slab model of the orthorhombic Pca21 ZrO2 (001) surface (free-standing, 6 cation layers), 1 N on O sites at the positive face and as many added H⁺ at the negative face per 27 Å² cell, polar c axis
functional: HSE06 on r2SCAN+rVV10 geometries
remark: not checked against measurements
surface energy (mean of both faces, relative to the crystal and free NH3 and H2O at 0 K): 2.15 J/m^2
relative energy (references: monoclinic P21/c bulk, free NH3 and free H2O, 0 K): 659.9 meV per cation
parent-crystal ΔE vs. bulk monoclinic (P21/c): 62.7 meV per cation

free-standing HfO2 slab (parent phase: non-polar orthorhombic Pbcn, orientation: (111), cation layers: 5), indexing cell: 4.9 × 5.7 × 5.2 Å, adsorbates: none
functional: one-shot HSE06 on r2SCAN+rVV10 orbitals and geometries
remark: not checked against measurements
surface energy (mean of both faces): 1.35 J/m^2
E_rel (reference: bulk monoclinic P21/c): 472.4 meV per cation
parent-crystal ΔE vs. bulk monoclinic (P21/c): 65.4 meV per cation

isolated slab with 6 metal-atom layers built from bulk P42/nmc Hf0.5Zr0.5O2 in the (110) orientation, indexed on a 3.6 × 3.6 × 5.2 Å cell, Hf and Zr in alternate planes, at +3% biaxial strain, bare, held to its symmetry
functional: LDA on r2SCAN+rVV10 geometries
remark: not checked against measurements; keeps its phase only while its symmetry is held
surface energy (mean of both faces, relative to the equally strained crystal): 2.33 J/m^2
excess energy over the strain-free bulk monoclinic polymorph (P21/c): 885.4 meV per cation
magnitude of the vacuum-level step across the film: 0.01 eV